- face-centered cubic elemental rhodium (001), 15.2 Å film: PBE (remark: doubtful: it includes the strain energy of another functional's geometry) surface energy 2.35 J/m²
- monoclinic RbGeCl₃ (rubidium germanium trichloride) in P2₁/m, (100) slab, 21.9 Å film: SCAN (remark: doubtful: it includes the strain energy of another functional's geometry) surface energy 0.13 J/m²